Computed values

## BaCdGa$_{2}$Al [I-4m2]
r2SCAN meta-GGA results
computed electronic band gap: 0.00 eV

## CrMnCoSi [F-43m]
PBEsol+SOC results
remark: doubtful
computed electronic band gap: 0.00 eV